Simulation summary

## Gd7YO12 (I212121)
r2SCAN and HSE06 results
highest polar LO phonon frequency: 601 cm-1